compound & case & method & shortest Cl-Cu distance from the solute [Å] & Bader charge of the Cl solute [e] & Voronoi volume of the Cl solute [Å³] \\
\hline
chlorine at the Σ9 (221)[1-10] symmetric tilt grain boundary in fcc copper & solute at its minimum-energy site, area per solute 0.77 nm² & r2SCAN & 2.41 & -0.63 & 13.3 \\